With HSE06+D3(BJ), we obtain for the Pb(Ge) defect in tetragonal GeS2 (P42/nmc) (1 in 18) a theoretical widest gap near the Fermi level of 1.918 eV and a theoretical gap between filled and empty levels of 1.918 eV. As measured, undoped GeS2 (amorphous) has an optical gap of 3.07 eV (298 K, Tauc gap).
Calculations on CuAlTe2 (P3m1) with DFT (PBEsol) yield a volume of 27.0 Å³/atom.
Calculations on the (11-20) surface of FrZnBi (P-6m2) (4.7 Å film) with HSE06 hybrid DFT yield an ionization energy of 3.42 eV.
Calculations on KAgF6 (R-3m) with DFT-LDA yield an elastic constant C33 of 86.04 GPa, an elastic constant C44 of 4.11 GPa, a Poisson's ratio (Hill average) of 0.370, a longitudinal speed of sound in a polycrystal of 3.661 km/s, a transverse speed of sound in a polycrystal of 1.663 km/s and an elastic Debye temperature of 236.9 K.
Calculations on the Pb(Al) defect (11-fold site) in ε-Fe5Al8 (1 in 16) with HSE06 hybrid DFT yield a density of states within about 0.4 eV of the Fermi level of 0.288 states/eV per atom, a spin polarisation near the Fermi level of -4.91 %, a net spin moment of the cell of 24.56 μB and a largest spin moment on one atom of 3.073 μB.
With PET-OMat-S (machine-learned potential), we obtain for triclinic CuV2O6(110) (P-1) (12.8 Å film) a surface energy of 0.63 J/m2.
With HSE12s, we obtain for the (001) surface of Au3Ag7 (C2/m) (14.3 Å film) (remark: doubtful) a density of states within about 0.2 eV of the Fermi level of 0.265 states/eV per atom.
Calculations on orthorhombic FeCoNi3(001) (Cmcm) (6.9 Å film) with HSE06 hybrid DFT (remark: doubtful: the run may have ended in a false, metastable or unconverged electronic or spin state) yield a work function of 4.28 eV.